Computed values

[derived from diffusion Monte Carlo on cohesion (with LDA's fixed nodes) and from the RPA on formation and cohesion (on r2SCAN's orbitals)] calcium selenate (Pnma, No. 62): amount by which the random phase approximation underestimates the cohesive energy = 0.21 eV atom⁻¹
[r2SCAN meta-GGA] Sc2TeSe (R3m), (01-15) surface: specific surface energy = 0.61 J/m²